DFT results

amorphous indium-gallium oxide (2:1 In:Ga), O atom (bonded to 3 In and 1 Ga; 3.97 Å from the defect) at interstitial H (charge -1; as a hydroxyl; nearest metals In at 2.4 Å, In at 2.5 Å, In at 2.6 Å, Ga at 2.8 Å and In at 3.1 Å)
functional: r²SCAN
remark: not checked against measurements; a learned potential made the glass; the structure isn't a minimum in HSE06; it may ionize in a larger cell; metals trap two of the electrons, and in HSE06 such forms are almost never as stable as charge +1; without the cell's charged background, about 0.2 eV higher per unit of positive charge; with the core hole its sign may differ
initial-state ΔBE(O 1s) vs. the O mean in the defect-free film: 0.47 eV
initial-state ΔBE(O 1s) vs. the same atom without the defect: 0.02 eV